GGA-PBEsol predicts that the band of the skeletal bend at CH bonded to two C and Ru (mixed with the antisymmetric Ru-C stretch of CH bonded to two C and Ru; 3 modes per cell) at the reacting site after the step RuCp2 → C10H9Ru* + H* (RuCp2 dissociates at a C-H bond of a ring) on Ru(0001), with a quarter layer of O in hcp hollows (2×2) (1.0 nm² cell) (remark: such values missed their lab check in r2SCAN+rVV10; the product may have lower forms) has a harmonic wavenumber (intensity-weighted mean) of 581 cm-1.